Computed values

Formula, Space group, Case, Theory, Remark, Result
Dy₃Se₂, "R-3m, rhombohedral", (01-15) face, RPBE, -, adsorption energy of atomic hydrogen at the GGA-RPBE level -1.10 eV
AuCu3-type MgPd₃, -, (111) face, RPBE, -, adsorption energy of atomic hydrogen at the GGA-RPBE level -0.41 eV; adsorption energy of atomic oxygen at the GGA-RPBE level 1.01 eV; RPBE adsorption energy difference E_ads(H) − E_ads(O) -1.42 eV
Ca7In3O2, Cmmm, (010) surface, RPBE, -, adsorption energy of atomic hydrogen at the GGA-RPBE level -0.60 eV
HoCu2Ge2, I4/mmm, "(100) surface, slab: large", RPBE, -, adsorption energy of atomic hydrogen at the GGA-RPBE level -0.599 eV
FeIr₅, "Cmmm, orthorhombic", (131) face, RPBE, -, adsorption energy of atomic hydrogen at the GGA-RPBE level -0.48 eV; adsorption energy of atomic oxygen at the GGA-RPBE level 0.50 eV; RPBE adsorption energy difference E_ads(H) − E_ads(O) -0.98 eV
Th3Ni3Sn4, I-43d, (110) surface, RPBE, -, adsorption energy of atomic hydrogen at the GGA-RPBE level -0.56 eV
Mn3Ga2Al2, C2/m, (112) surface, RPBE, -, adsorption energy of atomic hydrogen at the GGA-RPBE level -0.28 eV; RPBE-calculated adsorption energy E_ads for OH -0.65 eV; DFT-RPBE adsorption energy of atomic hydrogen minus that of OH 0.37 eV
Y₄InTe₃, "Cmmm, orthorhombic", -, RPBE, -, adsorption energy of atomic hydrogen at the GGA-RPBE level -0.19 eV
ordered HgTe₀.₈S₀.₂, "R3m, rhombohedral", (11-20) face, RPBE, relaxed again to a volume 11% larger than its try's, adsorption energy of atomic hydrogen at the GGA-RPBE level -0.01 eV
Fe₃Ir₅, "Cmmm, orthorhombic", (221) face, RPBE, -, adsorption energy of atomic hydrogen at the GGA-RPBE level -0.43 eV; adsorption energy of atomic oxygen at the GGA-RPBE level 0.11 eV; RPBE adsorption energy difference E_ads(H) − E_ads(O) -0.54 eV
Pd₂AgH₂, "I4/mmm, tetragonal", (103) face, RPBE, -, adsorption energy of atomic hydrogen at the GGA-RPBE level 0.22 eV
Fe₇Ni, "Im-3m, cubic", (110) face, RPBE, -, adsorption energy of atomic hydrogen at the GGA-RPBE level -0.52 eV; RPBE-calculated adsorption energy E_ads for CH₃ 0.62 eV; DFT-RPBE adsorption energy of atomic hydrogen minus that of CH₃ -1.13 eV
Fe2Co2Al, R-3m, (01-15) surface, RPBE, -, adsorption energy of atomic hydrogen at the GGA-RPBE level -0.53 eV; RPBE-calculated adsorption energy E_ads for OH -0.45 eV; DFT-RPBE adsorption energy of atomic hydrogen minus that of OH -0.08 eV
Th₄Si₃S, "Cmmm, orthorhombic", -, RPBE, -, adsorption energy of atomic hydrogen at the GGA-RPBE level -0.11 eV; adsorption energy of atomic oxygen at the GGA-RPBE level -1.54 eV; RPBE adsorption energy difference E_ads(H) − E_ads(O) 1.43 eV
Ni₃Si₄, "R-3m, rhombohedral", (10-14) face, RPBE, -, adsorption energy of atomic hydrogen at the GGA-RPBE level -0.37 eV
Li4Pd3Ga, Immm, (001) surface, RPBE, -, adsorption energy of atomic hydrogen at the GGA-RPBE level -0.35 eV; adsorption energy of atomic sulfur at the GGA-RPBE level -2.691 eV; RPBE adsorption energy difference E_ads(H) − E_ads(S) 2.34 eV